DFT results

## tetragonal CsHf6Te2 in I4/mmm
r2SCAN+rVV10 results
cell volume per atom: 25.5 A^3/atom

## CaGaF5 in C2/c
r2SCAN+rVV10 results
cell volume per atom: 13.8 A^3/atom

## monoclinic Cu2MoO4 in C2/c
r2SCAN+U results
net magnetization: 0.00 Bohr magnetons per atom

## Ca2Zr4Ru3O2 in I4/mmm
r²SCAN results
mass density: 7.08 g/cc
energy above the convex hull of competing phases: 144 meV/atom
cohesion energy: 6.10 eV atom⁻¹
total DOS at the Fermi energy: 0.22 per eV per atom

## hexagonal KO2Sc in P63/mmc
the study of doping limits (r2SCAN, against HSE06's band edges) results
p-type Fermi-level pinning energy above the valence-band maximum: 0.43 eV
EC − EF at the n-type doping limit: 1.51 eV

## Hf2AlN MAX phase in P63/mmc
r²SCAN results
modulus of rigidity: 120 GPa
E-modulus: 290 GPa

## Ag3Mg2AsO6 in P63/mcm
r²SCAN results
cell volume per atom: 12.1 A^3/atom

## (10-1) triclinic BFHO4V surface in P-1
r2SCAN+U+rVV10 results
surface formation energy: 0.20 J m⁻²

## (001) tetragonal Ag6Al2Ti surface in I4/mmm
the study of adsorption in HSE06 (starting from r2SCAN's structures) results
O adsorption energy (HSE06): 1.20 eV

## SrLaAlTiO6 in Pmmm
r²SCAN results
formation energy: -3.53 eV atom⁻¹

## trigonal Bi2Ca6S9 in P-3m1
r2SCAN+rVV10 results
net magnetization: 0.00 Bohr magnetons per atom

## monoclinic Al2MgP4Sn in Pc
derived from HSE06, and from the study of doping limits (r2SCAN, against HSE06's band edges) results
doping-limit window width: 0.70 eV

## orthorhombic Ac2HfO5 in Pnma
r²SCAN results
cell volume per atom: 16.8 A^3/atom

## trigonal NiS8W4 in P-3m1
HSE06 results
theoretical bandgap energy: 0.64 eV

## tetragonal CrMgN4Ti2 in I-4m2
r²SCAN results
net magnetization: 0.26 Bohr magnetons per atom

## rhombohedral Hf7N16Sc8W in R-3m
r²SCAN results
cell volume per atom: 11.3 A^3/atom